Calculated properties

[GGA-PBEsol] CeCuOSe (P4/nmm): electronic density of states near the Fermi level (within about 0.2 eV) = 1.553 states/eV per atom, spin polarization near the Fermi level = 97.26 %, polycrystalline shear modulus in the Voigt-Reuss-Hill approximation = 39.50 GPa, Hill Young's modulus E_H = 102.7 GPa, stiffness matrix element C11 = 169.2 GPa, stiffness matrix element C12 = 49.25 GPa
[TASK] Cd2Zn2SeTe3 (Pmm2): theoretical band gap = 1.97 eV